Calculated properties

Ti3Ru6AlGe2(010) slab in Immm by r²SCAN -> work function 4.35 eV
RhPd3ZnIn3(114) slab in P4/nmm by r²SCAN -> work function 4.61 eV